[GGA-PBE] VW4GeSi9 [I4mm]: heat of formation = -0.3 eV atom⁻¹
[GGA-PBEsol] CaTiMn4Si4 [C2/m]: heat of formation = -0.4 eV atom⁻¹
[SevenNet-l3i5 (machine-learned potential)] MgCdZnO3 [P-3m1], P-3m1 order with 0% unlike pairs: heat of formation = -1.6 eV atom⁻¹
[GGA-PBEsol] Ag2Ga3Al3 [P-4m2]: heat of formation = 0.0 eV atom⁻¹
[PET-OMat-S (machine-learned potential)] MoNbSi2 [R-3m]: heat of formation = 0.0 eV atom⁻¹
[MACE-MPA-0 (machine-learned potential)] Zn2HfSnO6 [R3]: heat of formation = -2.2 eV atom⁻¹
[SevenNet-l3i5 (machine-learned potential)] MgHg2ZnSe4 [C2]: heat of formation = -0.6 eV atom⁻¹
[GGA-PBE] Li2P2Te3S3 [Cm]: heat of formation = -0.3 eV atom⁻¹